Computed values

| formula | case | theory | remark | reaction energy of the ligand's uptake [eV] |
|---|---|---|---|---|
| fluorinated m-HfO2(-111) with 18.3 F/nm² | reaction Hf* + PMe3(g) → Hf(PMe3)* at a top Hf atom (originally bonded to 6 F; already out on the surface, 6.3 Å from its lattice site), on a reconstructed surface, cell area 1.31 nm² | rev-vdW-DF2//r2SCAN+rVV10 | not checked against measurements; a state may be metastable; the surface has many rebuilt forms, and lower ones may exist; the surface is metastable, as it has a lower form | -1.47 |